Ba2HfPtO6 [Fm-3m] by TASK => theoretical band gap 2.2 eV
InZnF3 [Pm-3m] by DFT (LDA) => theoretical band gap 2.5 eV
MgZn2N2 [P-3m1], +2% biaxial strain in the (0001) plane, other dimensions held by PBEsol+D3 => theoretical band gap 0.4 eV
CaScGe2 [Amm2], lattice parameters set to YScGe2 values by DFT-HSE06 => theoretical band gap 0.0 eV
Ba2Sr2Li3AgAs4 [Imm2] by DFT-r2SCAN => theoretical band gap 1.1 eV
Mg2AgGaTe4 [I-42m], +4.5% [001] uniaxial strain, lateral dimensions fixed by HISS => theoretical band gap 2.4 eV
AgGaO2 [I-42d], +2.4% [110] uniaxial strain, lateral dimensions fixed by DFT-HSE06 => theoretical band gap 1.7 eV; vs expt.: unstrained AgGaO2 (α, delafossite, R-3m): band gap = 2.38 eV
La2Se3 [C2/m] by DFT-HSE06 => theoretical band gap 2.5 eV; vs expt.: La2Se3 (I-43d): band gap = 2.3 eV
SrCaRh2Ge2 [P4mm] by DFT-HSE06 => theoretical band gap 0.0 eV
Al7N2P4As [R3m], lattice parameters set to Ga7N2P4As values by DFT (LDA) => theoretical band gap 0.0 eV
RbBaSrO6Cl [R3m] by GW (G₀W₀@PBE) => theoretical band gap 3.2 eV
GaAl5P5As [Cm] by HISS => theoretical band gap 2.5 eV